DFT results

| crystal | case | method | remark | standard deviation over sites beside voids of the formation energy (charge 0) [eV] |
|---|---|---|---|---|
| interstitial N2 molecule in a-GaZnO with Ga:Zn = 1:1 | Fermi level at the conduction band minimum, against N2 gas | r²SCAN | a learned potential made the glass; not checked against measurements; without dispersion | 0.30 |